| Formula | Space group | expt. | Theory | Remark | Formation energy [eV per atom] |
|---|---|---|---|---|---|
| NaScZr₂O₆ | Amm2, No. 38 | - | MACE-MPA-0 (machine-learned potential) | - | -3.11 |
| Sr₂TiMnO₆ | Fm3̄m, No. 225 | - | revPBE | doubtful: it includes the strain energy of another functional's geometry | -2.52 |
| NbTiN₂Br₂ | P6̄m2, No. 187 | - | PET-OMat-S (machine-learned potential) | doubtful: it relaxed to a cell whose proportions differ from the given one's by over 8% | -0.67 |
| AuPSn₂O₆ | Pmm2, No. 25 | - | WC | doubtful: it includes the strain energy of another functional's geometry | -0.97 |
| 3R-WS2 | R3m | WS2 (hexagonal, P63/mmc): formation enthalpy = -259.4 kJ/mol (298 K) | vdW-DF-cx | - | -1.03 |
| ZrTaW₂N₄ | R3̄m, No. 166 | - | rVV10 | doubtful: it includes the strain energy of another functional's geometry | -0.52 |
| MgSiN₂ | P6̄m2, No. 187 | - | r2SCAN+D3(BJ) | - | -0.71 |
| PtPd₂NiGe₂ | P4̄m2, No. 115 | - | LAK | - | -0.43 |
| Ti3C2Si | P63/mmc | - | PET-OMat-S (machine-learned potential) | - | -0.87 |
| NaLiO₂ | P3m1, No. 156 | - | DFT (PBEsol) | - | -1.22 |
| K₅Co₂FeO₆ | I4̄2d, No. 122 | - | PBE+U | - | -1.54 |
| WCrTe4 | P-6m2 | - | rev-vdW-DF2 | - | -0.04 |
| cubic ZnIn₂S₄ | Fd3̄m, No. 227 | - | revPBE | doubtful: it includes the strain energy of another functional's geometry | -0.55 |
| ScZrH₄ | R3̄m, No. 166 | - | DFT (PBEsol) | - | -0.73 |
| CuAgBr2 | R3m | - | DFT (PBEsol) | - | -0.34 |
| Sr₂RuPbO₆ | P4/mmm, No. 123 | - | DFT (PBE) | - | -1.65 |